1. M'-LuTaO4 [P2/c, #13], +0.5% uniaxial strain along [010]: PBEsol hole conductivity effective mass (directional harmonic mean) 1.976 m₀, energy relative to the unstrained structure 0.054 meV/atom, tension-positive uniaxial stress 0.577 GPa
2. ordered PbS0.6Te0.4 [R-3m, #166]: PBE (remark: doubtful: it includes the strain energy of another functional's geometry) E_f -0.47 eV/atom
3. TiGeO4 [Cmmm]: rigid-ion Morse (force field) G_Hill 146.4 GPa, E_VRH 368.2 GPa
4. VMn2Sn [Fm-3m, #225]: revPBE (remark: doubtful) N(E) within ~0.2 eV of E_F 0.627 states/eV per atom, mean Fermi speed 2.244 10⁵ m/s, spin polarization near E_F -92.20 %, maximum spin magnetic moment on a single atom 0.871 μ_B